Compound; System; Functional; Remark; Near-Fermi-level density of states (DOS, window half-width ≈ 0.2 eV) [states/eV per atom]
EuIn4; (110) film, about 9 Å thick, with Mg for the outermost In; r2SCAN+SOC; doubtful; 0.621